## BaMgPd2Ga2 [P-3m1]
r²SCAN results
colour CIELAB (L*): 84
colour CIELAB (a*): -6
colour CIELAB (b*): 16
colour CIELAB (C*): 17

## C10H10N4 [P21212]
r²SCAN+SOC results
valence spin splitting: 0.00 meV
conduction spin splitting: 0.00 meV

## V3WMo4 [P4/mmm]
r²SCAN results
electrons per atom (filled shells, V 3d): 3.9
band centre from the Fermi level (filled shells, V 3d): -1.67 eV
electrons per atom (filled shells, W 5d): 4.9
band centre from the Fermi level (filled shells, W 5d): -2.73 eV
electrons per atom (filled shells, Mo 4d): 5.3
band centre from the Fermi level (filled shells, Mo 4d): -2.32 eV

## C10H16N2O7 [P1]
r²SCAN+rVV10 results
distance to the next valence band: 0.32 eV